formula; symmetry; method; mean distance from the S site to its 4 nearest neighbours [Å]
Cd3HgS4; Pm; PBEsol; 2.528
CuCd2GaS4; Cm; PBE; 2.455